Simulation summary

Compound, Symmetry, System, Theory, Remark, Result
amorphous gallium zinc oxide with an atomic Ga:Zn ratio of 1:2, -, "O atom (bonded to 4 Zn; 2.30 Å from the defect) at an O vacancy (charge +2; the missing O was bonded to 4 Zn; nearest metals Zn at 2.1 Å, Zn at 2.4 Å, Zn at 2.5 Å, Zn at 2.9 Å and Ga at 3.0 Å)", LAK on r²SCAN geometries, such values missed their lab check; a learned potential made the glass; includes a lasting rearrangement of the glass, quadrupole coupling C_Q of ¹⁷O -2.15 MHz
SiH2Cl2(ads) on Mo(321), -, -, detailed balance with unit sticking on r²SCAN+rVV10//rev-vdW-DF2, "the same calculation in rev-vdW-DF2 missed its lab check on binding energies; some starts fell apart, so it may be short-lived", log10 of the desorption rate constant in s⁻¹ (200 °C) 6.3; log10 of the desorption rate constant in s⁻¹ (300 °C) 7.9; log10 of the desorption rate constant in s⁻¹ (400 °C) 9.1
"H2O* dissociation to OH* + H* on the (110) face of the γ phase of TiAl, Al-terminated", -, -, optB88-vdW//rev-vdW-DF2, not checked against measurements, reaction energy (each species adsorbed separately) -1.36 eV
zinc oxide, "P6_3mc, No. 186", "1/3[-12-10](10-10) slip, d = 1.87 Å between the planes either side of the cut, n_h = 10×10²⁰ cm^-3", LDA on r²SCAN geometries, not checked against measurements, unstable stacking fault energy (relaxed only along the normal) 1168 mJ/m²
the aqueous equilibrium [Hg(H2O)6]²⁺ + C2H3N3 ⇌ [Hg(C2H3N3)(H2O)5]²⁺ + H2O, -, "ligand, in any protonation state: 1,2,4-triazole", r²SCAN-D4/SMD//B3LYP-D4 with 12 explicit outer waters, the same calculation in ωB97M-V/SMD missed its lab check; the method's mean absolute error on like measurements is 1.9 log units, log10 of the binding constant at 25 °C 4.6
amorphous InGaZnO4 of low density (5.53 g/cm³), -, "Ga atom (bonded to 4 O at 1.83 to 1.90 Å), defect-free, quenched sample 8", r2SCAN, such values missed their lab check; a learned potential made the glass, quadrupole coupling C_Q of ⁷¹Ga -23.4 MHz; field-gradient asymmetry η 0.55
the reaction Al(N(CH3)2)3I* → Al(N(CH3)2)3* + I* on Al-terminated Al3Ta(110), -, -, optB88-vdW//rev-vdW-DF2, the same calculation in rev-vdW-DF2 missed its lab check, activation barrier from the adsorbed reactant 0.60 eV
clean TiN(100) surface, -, "reaction Ru(EtCp)2 → C14H17Ru* + H* (by C-H scission, on the surface's metal atoms; Ru(EtCp)2 = bis(ethylcyclopentadienyl)ruthenium) at a full inhibitor layer of methanethiol (bound by MeSH → CH3S* + ½ H2; 6.2 per nm²), less one molecule per cell,, supercell area of 1.78 nm²", rev-vdW-DF2//r²SCAN+rVV10, not checked against measurements, reaction energy (from the separated reactants to the adsorbed products) 1.64 eV
180° domain wall on (010) in ferroelectric orthorhombic Pca2_1 HfO2 with Gd substituted for Hf at the wall, -, "locally Pbca wall with tetragonal-mode reversal but no polar-layer shift, moving with O going through the metal plane, one q = -1 defect per 53 Å² of wall, located at (0, 0, 0) in the non-polar parent cell", HSE06 on r²SCAN+rVV10 geometries, "not checked against measurements; uncorrected for its images' field, which can attract the wall", barrier for the wall to step through the defect (easier direction) 1.017 eV; barrier for the wall to step through the defect (harder direction) 1.055 eV; highest overall climb for the wall to pass the defect (easier direction) 1.017 eV; highest overall climb for the wall to pass the defect (harder direction) 1.060 eV
the gas-phase reaction Al(Me-amd)(CH3)2 → Al(CH3)2 + Me-amd, -, "Me-amd: N,N'-dimethylacetamidinate", a collision-limit estimate on CCSD(T)//PBE0-D3(BJ) with Lindemann falloff, not checked against measurements; the program warned about an electronic state, "log10 of an upper bound on the rate constant in s⁻¹ (300 °C, in 100 Pa of N2) -27.6"
alpha-quartz silica, "P3_221, No. 154", "P_Si center, total magnetic moment 0 μB for q = +1 and 1 μB for q = 0", r2SCAN, one charge is never the lowest (negative U); such values missed their lab check, "relaxation energy (charge +1, from the geometry of charge 0) 3.62 eV; Huang Rhys factor (charge +1, from the geometry of charge 0) 85; effective phonon energy (charge +1, along the +1/0 configuration coordinate) 40 meV; effective phonon energy (charge 0, along the +1/0 configuration coordinate) 42 meV; emission width at 0 K (hole capture at charge 0) 0.82 eV"
a-HfO2 (6.7 OH/nm²), -, "reaction [CH3S]* + Hf(NMe2)4 → NMe2* + [CH3S]Hf(NMe2)3 (Hf(NMe2)4 = tetrakis(dimethylamido)hafnium) at a full inhibitor layer of methanethiol (bound by MeSH + OH* → CH3S* + H2O; 3.3 per nm²), supercell area of 1.19 nm²", rev-vdW-DF2//r²SCAN+rVV10, not checked against measurements; one patch of a glass that a learned potential made, reaction energy (from the separated reactants to the adsorbed products) -0.71 eV
gaseous Hf(NH2), -, name: amidohafnium, binary-encounter-Bethe (BEB) theory on Hartree-Fock orbitals with an ωB97M-V threshold, not checked against measurements; its ionization threshold is unsure; Hartree-Fock's electronic state may differ from DFT's, total electron-impact ionization cross section at 50 eV 9.12 Å²; total electron-impact ionization cross section at 70 eV 8.91 Å²; total electron-impact ionization cross section at 100 eV 8.22 Å²; total electron-impact ionization cross section at 200 eV 6.15 Å²; total electron-impact ionization cross section at 500 eV 3.50 Å²; total electron-impact ionization cross section at 1000 eV 2.10 Å²
a free-standing (110) film of 8 cation layers cut from monoclinic (P21/c) Hf0.5Zr0.5O2, -, "Hf and Zr in alternate planes, with 3 × (O replaced by NH) on each face per 38 Å² cell", r²SCAN+rVV10, not checked against measurements, "mean cation Bader charge in cation layer 1 (counted from the surface, mean of both faces) 2.50 e; mean cation Bader charge in cation layer 2 (counted from the surface, mean of both faces) 2.59 e; mean cation Bader charge in cation layer 3 (counted from the surface, mean of both faces) 2.65 e; mean cation Bader charge in cation layer 4 (counted from the surface, mean of both faces) 2.66 e"
a-Ta2O5 (4.7 OH/nm²), -, "H2O adsorbed on a full inhibitor layer of acetic acid (bound by AcOH + OH* → C2H3O2* + H2O; 3.9 per nm²), supercell area of 1.27 nm²", ωB97M-V//r²SCAN+rVV10, r2SCAN+rVV10 missed its lab check on layers' densities and losses; includes a rearrangement of the surface; one patch of a glass that a learned potential made; the reference surface relaxed to a lower form; the slab has a lower form, molecular adsorption energy (negative if bound) -1.02 eV
complexation of aqueous [RuF2(OH)2(H2O)2] by HF to form [RuF3(OH)(H2O)2] with loss of H2O, -, -, r²SCAN-D4/SMD//B3LYP-D4 with no outer waters, "not checked against measurements, and ωB97M-V/SMD's mean absolute error on binding constants is 8.1 log units", log10 of the equilibrium constant at 25 °C 3.4
"Si-substituted InGaZnO4 (R3m, 11.1% of the Ga sublattice, 1.4×10²¹ cm⁻³)", -, "Ga and Zn on separate crystal planes, periodically arranged neutral dopants, cell fixed to the undoped r2SCAN one, spin-orbit interaction omitted", TASK on r²SCAN geometries, not checked against measurements, shift of the valence band edge on doping (aligned at the host's cores) -0.082 eV; spectral weight kept by the valence band edge 97 %; share of the valence band edge on Si 0.1 %; shift of the conduction band edge on doping (aligned at the host's cores) -0.102 eV; spectral weight kept by the conduction band edge 99 %; share of the conduction band edge on Si 1.3 %
monoclinic zirconia, -, "Na_Zr center, at the chemical-potential limit giving the lowest formation energy, Δμ(Na) = -2.26 eV, Δμ(Zr) = -9.04 eV (elemental references)", r²SCAN with HSE06 band edges, not checked against measurements, formation energy with Fermi level at valence band top (charge -1) 5.91 eV
bare Cu(111), -, "bis(ethylcyclopentadienyl)ruthenium adsorbed on a full inhibitor layer of butanethiol (bound by BuSH → C4H9S* + ½ H2; 6.1 per nm²), 1.48 nm² cell", rev-vdW-DF2//r²SCAN+rVV10, not checked against measurements, molecular adsorption energy (negative if bound) -0.42 eV
TS2 for cleavage of the Si–O bond of the SiO2 model cluster Si(OH)F2-OSiH3 by HF in water, -, "3 further explicit waters, etchant at 1 mol/L, associative path; at this point: H transfer", ωB97M-V/SMD//B3LYP-D4, -, Si-O Wiberg bond order (bond to the leaving group) 0.44; intrinsic atomic orbital charge on the central Si 2.02 e; intrinsic atomic orbital charge on the leaving O -0.90 e
a-Si3N4 surface at coverages of 4.3 nm⁻² for NH2 and 4.3 nm⁻² for NH, -, "etch step (*N)3Si(NH2) + HF(g) → (*N)2SiF(NH2) + *NH (HF breaking the Si-N back bond), reaction site: Si, initial bonds to N: 1.72, 1.75, 1.77 and 1.77 Å, bond broken: 1.77 Å, cell area: 1.16 nm²", r²SCAN+rVV10, "this method missed its lab check on barriers; a higher saddle may lie on the way; its edge-sharing tetrahedra may be unusually reactive; one patch of a glass that a learned potential made; one site of one small amorphous model; the saddle covers only a later part of the step; the surface is metastable, as it has a lower form", activation barrier (from the adsorbed state) 1.91 eV; transition-state energy (relative to the separated reactants) 0.90 eV
wurtzite AlN containing 33.3 at.% yttrium relative to total cations, -, "(0001) film, biaxial strain ε = 0%, one quasi-random cation arrangement in an Al32Y16N48 cell", PBEsol, not checked against measurements, lattice constant a 3.350 Å; lattice constant c 5.151 Å
amorphous In-Ga-Zn oxide (In:Ga:Zn = 2:1:2), -, "Zn atom (bonded to 4 O and 1 H; to 4 O without the defect; 2.03 Å from the defect) at an O vacancy holding one H (charge +1; as H on metal; the missing O was bonded to 2 Ga and 1 Zn; nearest metals Ga at 1.8 Å, Zn at 2.1 Å, Ga at 2.3 Å, Zn at 2.9 Å and In at 3.2 Å)", LAK on r²SCAN geometries, such values missed their lab check; a learned potential made the glass, quadrupole coupling C_Q of ⁶⁷Zn 40.8 MHz
amorphous Ga-Zn oxide (Ga:Zn = 2:1), -, "Ga atom (bonded to 4 O; 3.49 Å from the defect) at an O vacancy holding one H (charge -1; as H on metal; the missing O was bonded to 3 Ga; nearest metals Ga at 1.4 Å, Ga at 1.6 Å, Ga at 2.2 Å, Ga at 3.4 Å and Zn at 3.4 Å)", LAK on r²SCAN geometries, "such values missed their lab check; a learned potential made the glass; metals trap two of the electrons, and in HSE06 such forms are almost never as stable as charge +1; the sign means little, as η is near 1", quadrupole coupling C_Q of ⁷¹Ga -26.4 MHz